{"compound": "HfZrO₄", "space_group": "P2₁", "system": "potassium substituting for hafnium (K_Hf), alloy with an ordered atomic arrangement", "method": "r²SCAN with HSE06 band edges + a polaron self-interaction correction", "remark": "a charge may not be stable", "ZPL of the conduction-band-to-defect transition (initial charge state -2) [eV]": 4.02, "Franck–Condon relaxation energy on electron trapping by the -2 charge state [eV]": 1.39, "mean phonon energy of the q → q − 1 electron-capture transition with q = -2 [meV]": 62, "HR factor S, lower limit (e⁻ capture, charge state -2)": 22.4, "classical NMP barrier (e⁻ capture, initial charge state -2) [eV]": 1.24, "PL FWHM (300 K, electron capture, initial charge -2) [eV]": 0.76}